The (10-1) surface of La2ZnTiO6 in P21/c (ending in O over O and O, from the bulk band edges) was studied in r²SCAN, where its ionization potential equals 5.85 eV.
Within HSE, a (100)-oriented surface of ordered CdTe₀.₅Se₀.₅ in P-4m2 (CdSe termination above CdTe, from the bulk band edges) is found to have an ionization potential of 5.85 eV.
Within HSE, a (21-1)-oriented surface of Zn₃(HPO₄)(SeO₃)₂·H₂O in P-1 (O termination above HO₈Se, from the bulk band edges) is found to have an ionization potential of 8.44 eV.
Within HSE, a (111)-oriented surface of beta-plumbous fluoride (F termination above Pb, from the bulk band edges) is found to have an ionization potential of 7.55 eV.
A (010)-oriented surface of disodium ditungstate (Na₂W₂O₇) in Cmc2₁ (Na termination above O, from the bulk band edges) was studied in HSE, where its ionization potential equals 7.48 eV.
Within r2SCAN+rVV10, a (101)-oriented surface of O₈SeTe₃ in P-1 (O termination above O, Se, O, Te (out of Te₂O), TeO (out of Te₂O), 2 O, O, O and Te, from the bulk band edges) is found to have an ionization potential of 6.56 eV.
A (10-10)-oriented surface of CrO₉Sr₃Ti₂ in P-3m1 (half a plane of O termination above SrTiO, from the bulk band edges) was studied in r²SCAN, where its ionization potential equals 5.86 eV.
A (100)-oriented surface of inverse spinel nickel gallium oxide in P4₁22 (half a plane of O termination above half a plane of Ga₂O₂ and NiGa₃O₄, from the bulk band edges) was studied in HSE, where its ionization potential equals 7.85 eV.